With LC-ωPBE-D3(BJ)/SMD//B3LYP-D4, we obtain for the aqueous oxidation of the Ge-H bond of GeH2(SiH3)-H (a cluster model of SiGe) by H2O2 with F⁻ (3 further explicit waters, etchant at 1 mol/L, its parts already together, one-step oxidation) (remark: this method missed its lab check; B3LYP-D4 and ωB97M-V disagree, so the saddle may be misplaced; ωB97M-V's barriers for Ge and SiGe are far above those from measured etch rates) a Gibbs energy of activation at 25 °C taken as the largest increase from the reactants or any preceding minimum of 189.6 kJ/mol and a log10 k (Eyring, per bond, k in s⁻¹, 25 °C, 1 M preassociated etchant) of -20.4. With PBE0-D3(BJ)/SMD//B3LYP-D4, we obtain for the aqueous cleavage of the Si-H bond of Si(OSiH3)2(SiH3)-H (a cluster model of silicon's native oxide) by HF with H3O⁺ (associative route in 1 M pre-associated etchant with 3 extra explicit solvent waters) (remark: this method missed its lab check) a Gibbs energy of activation at 25 °C taken as the largest increase from the reactants or any preceding minimum of 81.5 kJ/mol and a log10 k (Eyring, per bond, k in s⁻¹, 25 °C, 1 M preassociated etchant) of -1.5. Calculations on aqueous Si–N bond cleavage in Si(NH2)F2-N(SiH3)2 (Si3N4 cluster model) by H2O with the assistance of NH3 (3 additional explicit waters, etchant concentration 1 mol/L, associative mechanism, alternative to the lowest-energy path located) with r2SCAN-D4/SMD//B3LYP-D4 (remark: this method missed its lab check; ωB97M-V's Si-N barriers are far below those from measured etch rates) yield a Gibbs energy of activation at 25 °C taken as the largest increase from the reactants or any preceding minimum of 37.2 kJ/mol. With DLPNO-CCSD(T)/CBS//B3LYP-D4 plus ωB97M-V/SMD solvation, we obtain for HF2⁻-induced Si–C bond scission in Si(OH)3–CH3 (low-k OSG cluster model) in aqueous solution (microsolvated by 2 extra waters, 1 mol/L etchant, associative route) (remark: this method missed its lab check) a Gibbs energy of activation at 25 °C taken as the largest increase from the reactants or any preceding minimum of 154.6 kJ/mol and a log10 of the Eyring rate constant per bond (s⁻¹) at 25 °C and 1 M etchant of -14.3. Calculations on the aqueous cleavage of the B-O bond of [BF3-OSiH3]⁻ (a cluster model of borosilicate glass) by water (helped by H3PO4) (direct reaction in 1 M etchant without forming an adduct, 3 extra explicit solvent waters) with PBE0-D3(BJ)/SMD//B3LYP-D4 (remark: this method missed its lab check) yield a Gibbs energy of activation at 25 °C taken as the largest increase from the reactants or any preceding minimum of 130.5 kJ/mol and a log10 of the Eyring rate constant per bond (s⁻¹) at 25 °C and 1 M etchant of -10.1. With PBE0-D3(BJ)/SMD//B3LYP-D4, we obtain for oxidation of the Si-H bond of SiH(GeH3)2-H (SiGe cluster model) by H2O2(aq) with HCl(aq) (+3 explicit H2O, [preassociated etchant] = 1 M, one-step oxidation) (remark: this method missed its lab check) a Gibbs energy of activation at 25 °C taken as the largest increase from the reactants or any preceding minimum of 118.6 kJ/mol and a log10 k (Eyring, per bond, k in s⁻¹, 25 °C, 1 M preassociated etchant) of -8.0. Calculations on the aqueous cleavage of the Si-C bond of SiF3-C6H5 (a cluster model of a low-k film, as made or after a plasma) by acid hydrolysis with H3O⁺ (3 further explicit waters, etchant at 1 mol/L, an alternative to the lowest path found, associative path) with ωB97M-V/C-PCM//B3LYP-D4 (remark: this method missed its lab check; probably too high, as the hydronium must stay beside the bond) yield a Gibbs energy of activation at 25 °C taken as the largest increase from the reactants or any preceding minimum of 166.0 kJ/mol. With ωB97M-V/C-PCM//B3LYP-D4, we obtain for the aqueous cleavage of the Zn-O bond of Zn(OH)(H2O)2-OZn(OH)(H2O)2 (a cluster model of an oxide of In, Ga, Zn or Sn, such as IGZO or ITO) by HO2⁻ (keeping its O-O bond) (plus 3 explicit H2O, etchant conc. 1 M, route beginning with attachment of the incoming group to the metal) (remark: this method missed its lab check; the metal has fewer neighbors than in many solids, so may react far more easily than its film; the metal may hold too few waters; ωB97M-V's barriers on metals are below measured ones; forms with a further bridge, which can be much lower, were left out) a Gibbs energy of activation at 25 °C taken as the largest increase from the reactants or any preceding minimum of 38.4 kJ/mol and a log10 of the Eyring rate constant per bond (s⁻¹) at 25 °C and 1 M etchant of 6.1. Calculations on the Si–Si cleavage step in silicon wet etching by aqueous HF2⁻ with NH4⁺ (cluster model Si(SiH3)3-SiH3) (microsolvated by 3 additional H2O, c(preassociated etchant) = 1 mol/L, direct path without an adduct) with LC-ωPBE-D3(BJ)/SMD//B3LYP-D4 (remark: this method missed its lab check) yield a Gibbs energy of activation at 25 °C taken as the largest increase from the reactants or any preceding minimum of 153.3 kJ/mol and a log10 k (Eyring, per bond, k in s⁻¹, 25 °C, 1 M preassociated etchant) of -14.1. With r2SCAN-D4/SMD//B3LYP-D4, we obtain for the aqueous cleavage of the Ge-Ge bond of Ge(GeH3)(OH)2-GeH3 (a cluster model of germanium) by HF2⁻ (1 further explicit water, etchant at 1 mol/L, associative path) (remark: this method missed its lab check; with so few waters the barrier may be far off; ωB97M-V's barriers for Ge and SiGe are far above those from measured etch rates) a Gibbs energy of activation at 25 °C taken as the largest increase from the reactants or any preceding minimum of 105.7 kJ/mol and a log10 of the Eyring rate constant per bond (s⁻¹) at 25 °C and 1 M etchant of -5.7. With ωB97M-V/SMD//B3LYP-D4, we obtain for the aqueous cleavage of the Si-O bond of Si(OH)2-O in the ring Si(OH)2O(SiH2O) (a cluster model of strained SiO2) by HF2⁻ with NH4⁺ (associative route in 1 M pre-associated etchant with 3 extra explicit solvent waters) (remark: this method missed its lab check) a Gibbs energy of activation at 25 °C taken as the largest increase from the reactants or any preceding minimum of 23.0 kJ/mol and a log10 k (Eyring, per bond, k in s⁻¹, 25 °C, 1 M preassociated etchant) of 8.8. Calculations on H3PO4-mediated scission of the B–N bond in B(NH2)2–NHB(NH2)2 in water (boron nitride cluster model) (microsolvated by 3 extra waters, 1 mol/L etchant, associative route) with r2SCAN-D4/SMD//B3LYP-D4 (remark: this method missed its lab check; probably overstates the barrier, as another protonated group would leave first) yield a Gibbs energy of activation at 25 °C taken as the largest increase from the reactants or any preceding minimum of 48.4 kJ/mol and a log10 of the Eyring rate constant per bond (s⁻¹) at 25 °C and 1 M etchant of 4.3.